First-principles data

Cu3HgZn2GaSiTe8 [P222], temperature: 600, bands: hse06, doping: 19 by Boltzmann transport with scattering in proportion to the density of states (r2SCAN's bands fitted to HSE06's, with spin-orbit coupling) -> Seebeck coefficient with 10¹⁹ electrons per cm³ at 600 K, with scattering in proportion to the density of states -133 μV/K, Seebeck coefficient with 10¹⁹ holes per cm³ at 600 K, with scattering in proportion to the density of states 280 μV/K
ordered CdSbAs₀.₂₅P₀.₇₅ [C2], temperature: 600, doping: 19 by scattering in proportion to the density of states in r2SCAN with spin-orbit coupling -> Seebeck coefficient with 10¹⁹ electrons per cm³ at 600 K, with scattering in proportion to the density of states -306 μV/K, Seebeck coefficient with 10¹⁹ holes per cm³ at 600 K, with scattering in proportion to the density of states 260 μV/K
ordered Na₀.₅Li₀.₅Ag₃NiPdO₆ [R3], temperature: 600, bands: hse06, doping: 19 by Boltzmann transport with scattering in proportion to the density of states (r2SCAN's bands fitted to HSE06's, with spin-orbit coupling) -> Seebeck coefficient with 10¹⁹ electrons per cm³ at 600 K, with scattering in proportion to the density of states -472 μV/K, Seebeck coefficient with 10¹⁹ holes per cm³ at 600 K, with scattering in proportion to the density of states 497 μV/K
ordered NaIn₀.₅Ga₀.₅Ge₂ [Cc], temperature: 600, bands: hse06, doping: 19 by Boltzmann transport with scattering in proportion to the density of states (r2SCAN's bands fitted to HSE06's, with spin-orbit coupling) -> Seebeck coefficient with 10¹⁹ electrons per cm³ at 600 K, with scattering in proportion to the density of states -303 μV/K, Seebeck coefficient with 10¹⁹ holes per cm³ at 600 K, with scattering in proportion to the density of states 308 μV/K
CaPbSnTe₃ [I4mm], temperature: 600, bands: hse06, doping: 19 by Boltzmann transport with scattering in proportion to the density of states (r2SCAN's bands fitted to HSE06's, with spin-orbit coupling) -> Seebeck coefficient with 10¹⁹ electrons per cm³ at 600 K, with scattering in proportion to the density of states -177 μV/K, Seebeck coefficient with 10¹⁹ holes per cm³ at 600 K, with scattering in proportion to the density of states 263 μV/K
Ba₄PdAs₂ [I4̄2d], temperature: 600, bands: hse06, doping: 19 by Boltzmann transport with scattering in proportion to the density of states (r2SCAN's bands fitted to HSE06's, with spin-orbit coupling) -> Seebeck coefficient with 10¹⁹ electrons per cm³ at 600 K, with scattering in proportion to the density of states -343 μV/K, Seebeck coefficient with 10¹⁹ holes per cm³ at 600 K, with scattering in proportion to the density of states 267 μV/K